Computed values

DFT (LDA) run on hexagonal TiP(11-20) [P63/mmc], 8.6-Å-thick slab finished: D(E) averaged from about 0.2 eV below to about 0.2 eV above EF = 0.694 states/eV per atom
DFT-PBEsol run on ordered W0.5Mo0.5, slab cut parallel to the (010) plane, approximately 9 Å thick, {110} in cubic notation, with tantalum replacing the outermost molybdenum finished: D(E) averaged from about 0.2 eV below to about 0.2 eV above EF = 0.701 states/eV per atom
DFT (LDA) run on cubic Au3Zn(111) [Pm-3m], 11.6-Å-thick slab (remark: doubtful: the k-mesh, or the interpolation on it, may be too coarse) finished: D(E) averaged from about 0.2 eV below to about 0.2 eV above EF = 0.385 states/eV per atom
DFT-PBE run on hexagonal TaSi2(0001), 6.6-Å-thick slab finished: D(E) averaged from about 0.2 eV below to about 0.2 eV above EF = 0.824 states/eV per atom
PBE+D3(BJ) run on WMo3SeTe7 [Pm], sheet, 1 layer finished: D(E) averaged from about 0.2 eV below to about 0.2 eV above EF = 0.286 states/eV per atom
DFT-PBEsol run on ZrTiSi4 [Amm2], (010) surface, 7.2 Å film finished: D(E) averaged from about 0.2 eV below to about 0.2 eV above EF = 0.684 states/eV per atom
LDA (VWN) run on delta′-LiAl3 [Pm-3m], (111) surface, 11.6 Å film (remark: doubtful) finished: D(E) averaged from about 0.2 eV below to about 0.2 eV above EF = 0.407 states/eV per atom
DFT-PBE run on cubic PtInGa(110) [F-43m], 11.1-Å-thick slab (remark: doubtful) finished: D(E) averaged from about 0.2 eV below to about 0.2 eV above EF = 0.488 states/eV per atom
DFT-PBEsol run on orthorhombic W2Co2CSe(100) [Pmn21], 7.6-Å-thick slab finished: D(E) averaged from about 0.2 eV below to about 0.2 eV above EF = 0.846 states/eV per atom
PBE+D3(BJ) run on monoclinic HfVS4 [C2/m], 2D sheet, 1 ML finished: D(E) averaged from about 0.2 eV below to about 0.2 eV above EF = 0.459 states/eV per atom, spin polarization around the Fermi energy = 89.70 %, largest local magnetic moment (spin contribution) = 0.961 μB
PBE+D3(BJ) run on rhombohedral CdSnSbBi [R3m] finished: D(E) averaged from about 0.2 eV below to about 0.2 eV above EF = 0.172 states/eV per atom, mean magnitude of the group velocity on the Fermi surface = 4.825 10⁵ m/s
rSCAN run on LiAg2 [P-3m1] finished: D(E) averaged from about 0.2 eV below to about 0.2 eV above EF = 0.276 states/eV per atom, mean magnitude of the group velocity on the Fermi surface = 11.50 10⁵ m/s